DFT results

rev-vdW-DF2 run on F in a subsurface interstitial site below the mixed Si–Ti terminated (131) face of C54-phase TiSi₂, axes a < b < c, the most weakly bound atom of an adsorbed layer of 5.4 F atoms/nm² (4 per cell), with the others left on the surface, most stable site up to 2.15 Å deep finished: Δz of F from the topmost clean-surface atoms (positive outward) = -0.89 Å, minimum F–Si interatomic distance = 1.98 Å, minimum F–Ti interatomic distance = 2.08 Å, d(F–F) to the nearest other atom of the adlayer = 3.72 Å, atoms-in-molecules (AIM) charge of fluorine = -0.89 e
rev-vdW-DF2 run on TS geometry for migration of atomic fluorine into the Al₃Ti(110) surface terminated by Al, the most weakly bound atom of an adsorbed layer of 5.7 F atoms/nm² (4 per cell), with the others left on the surface, between its most stable site up to 2.15 Å deep and that 2.15 to 5 Å deep finished: Δz of F from the topmost clean-surface atoms (positive outward) = -2.53 Å, minimum F–Al interatomic distance = 1.81 Å, d(F–F) to the nearest other atom of the adlayer = 4.05 Å, atoms-in-molecules (AIM) charge of fluorine = -1.06 e
rev-vdW-DF2 run on atomic F on the Ni-terminated δ-Ni2Si(100) surface, axes b < a < c, 1.9 F atoms/nm², most stable site finished: Δz of F from the topmost clean-surface atoms (positive outward) = 1.15 Å, minimum F–Si interatomic distance = 1.67 Å, atoms-in-molecules (AIM) charge of fluorine = -0.84 e
rev-vdW-DF2 run on transition state for diffusion of F into the Si-terminated hexagonal MoSi2(10-11) surface, 1.4 F atoms/nm², between its most stable site up to 2.15 Å deep and that 2.15 to 4.3 Å deep (remark: the saddle leads to a state with a displaced host atom) finished: Δz of F from the topmost clean-surface atoms (positive outward) = -2.46 Å, minimum F–Si interatomic distance = 1.85 Å, minimum F–Mo interatomic distance = 2.10 Å, atoms-in-molecules (AIM) charge of fluorine = -0.93 e
rev-vdW-DF2 run on transition state for F diffusion into Si/Ti-terminated TiSi(210), axes b < c < a, the most weakly bound atom of an adsorbed layer of 10.3 F atoms/nm² (10 per cell), with the others left on the surface, between its most stable site on the surface and that up to 2.15 Å deep finished: Δz of F from the topmost clean-surface atoms (positive outward) = -1.71 Å, minimum F–Si interatomic distance = 2.10 Å, minimum F–Ti interatomic distance = 2.13 Å, d(F–F) to the nearest other atom of the adlayer = 3.87 Å, atoms-in-molecules (AIM) charge of fluorine = -0.90 e